DFT results

| compound | space group | system | functional | remark | net magnetic moment μ [μB/atom] |
|---|---|---|---|---|---|
| Y2Mn3CoSn4 | P-4m2 | - | GGA-PBEsol | - | 0.74 |
| Co4 In3 Li1 | P4/mmm, #123 | - | DFT-LDA | - | 0.17 |
| Cs1 Fe1 Mn1 O6 | P-31c, #163 | - | HSE | not the ground state | 0.44 |
| HfTiAu2 | C2/m | +2.4% uniaxial strain along [100] | HISS | - | 0.41 |
| Co5 Cr2 W1 | Cmmm, #65 | - | PBEsol+SOC | doubtful | 0.12 |
| Fe1 S1 | P-6m2, #187 | - | MS-PBEl | not the ground state | 1.87 |
| Ag3 Mn1 | P4/mmm, #123 | +3.6% shear strain between [110] and [001] | AM05 | - | 0.00 |
| Fe5In | Cmmm | - | r²SCAN | - | 2.19 |
| Ca2 Co1 Ni3 | C2/m, #12 | +3.6% uniaxial strain along [010], other dimensions held | GGA-PBEsol | - | 0.00 |
| Al2 Ge1 Mn1 | Cmcm, #63 | spins alternating (100) planes | PBEsol+SOC | - | 0.00 |
| Fe1 Ga1 Ir2 Pd1 Ti2 Zn1 | I212121, #24 | -1.2% uniaxial strain along [100] | GGA-PBEsol | - | 0.04 |
| Co4 Mo1 Ta1 | P-3m1, #164 | - | rSCAN | - | 1.18 |
| Rh1 Sn5 U1 | P4/mmm, #123 | - | HSE | - | 0.40 |
| Co3 Fe2 Mn1 Ni2 | Cmmm, #65 | - | HISS | not the ground state | 2.00 |
| Ba1 Mn1 P2 V1 | I-4m2, #119 | - | HSE | doubtful | 0.40 |
| Cu2 Fe1 Pd8 | C2/m, #12 | +1% biaxial strain in the (001) plane | GGA-PBEsol | - | 0.47 |
| Fe1 Ni9 Zn2 | P4/mmm, #123 | - | r²SCAN | - | 0.65 |
| CuFeBr2I2 | P1 | +2% biaxial strain in the (010) plane, other dimensions held | HSE | - | 0.00 |
| Co4 Ir3 Ni1 | P4mm, #99 | - | r²SCAN | - | 1.38 |
| Ni4 Pt3 | Immm, #71 | spins alternating (010) planes | GGA-PBEsol | - | 0.00 |
| Fe1 Pd6 Ru1 | P4/mmm, #123 | - | GGA-PBEsol | doubtful | 0.29 |
| MnFeS2 | P-4m2 | -1.5% biaxial strain in the (001) plane, other dimensions held | DFT-LDA | not the ground state | 0.07 |
| double perovskite Ba2LuRuO6 | - | started as P-1 | HSE12 | not the ground state | 0.30 |
| K2H4CoSe2O10 | P-1 | - | HSE | - | 0.16 |